Task: estimate the LAK with a full core hole on r2SCAN geometries result for an O atom (neighbours Ga at 1.80 Å (which has 4 O), Ga at 1.86 Å (4 O), Zn at 2.05 Å (5 O); 3.01 Å from the defect) at an O vacancy (charge 0; the missing O was bonded to 1 In and 2 Ga; nearest metals Ga at 1.8 Å, In at 1.8 Å, Ga at 2.8 Å, Ga at 3.3 Å and Zn at 3.3 Å) in amorphous indium gallium zinc oxide with an atomic ratio of In:Ga:Zn = 1:3:2 (remark: such values missed their lab check; a learned potential made the glass).
Answer: E_onset(with defect) − E_onset(without defect) for the same atom's O K-edge absorption -0.57 eV and change in oxygen K-edge X-ray absorption centroid energy from that of the same atom without the defect 0.48 eV

Q: What does r2SCAN with semicore states give for a Ga atom (bonded to 5 O at 1.89 to 2.19 Å) in a-InGaO (In:Ga = 1:1) (sample 8, generated by quenching, no defect introduced) (remark: such values missed their lab check; a learned potential made the glass)?
A: The ⁷¹Ga quadrupole coupling C_Q (eQV_zz/h) is -22.3 MHz.

Q: What does DFT-r2SCAN give for an O atom (bonded to 1 In and 2 Ga; 2.79 Å from the defect) at an O vacancy (charge +2; the missing O was bonded to 1 In and 2 Ga; nearest metals Ga at 1.8 Å, In at 2.1 Å, Ga at 2.6 Å, Ga at 3.2 Å and In at 3.3 Å) in a-InGaO (In:Ga = 1:2) (remark: such values missed their lab check; a learned potential made the glass; includes a lasting rearrangement of the glass)?
A: The ¹⁷O quadrupolar coupling constant C_Q is 5.48 MHz and the EFG tensor asymmetry is 0.67.

Task: estimate the ωB97M-V/SMD//B3LYP-D4 result for the breaking of the Al-O bond by HF(aq) in aluminum silicate modeled as the cluster Al(OH)2(H2O)-OSi(OH)3 (plus 3 explicit H2O, etchant conc. 1 M, route beginning with attachment of the incoming group to the metal) (remark: this method missed its lab check; the metal has fewer neighbors than in many solids, so may react far more easily than its film; the metal may hold too few waters; ωB97M-V's barriers on metals are below measured ones; forms with a further bridge, which can be much lower, were left out).
Answer: log10(k_Eyring/s⁻¹) per bond at 25 °C with 1 mol/L etchant 4.8